formula & symmetry & theory & result & experiment \\
\hline
RbCaBi & P4/nmm & r²SCAN+rVV10 & calculated dE_g/d ln V -3.41 eV; dE_g/dP 182.4 meV per GPa; calculated direct-gap volume deformation potential a$_V$ -3.60 eV & - \\
Fe2O3 & C2/m & r2SCAN & formation energy from the elements -1.7 eV/atom & Fe2O3 (R-3c): formation enthalpy = -825 kJ/mol, or -1.71 eV/atom (dehydrated at 400 C) \\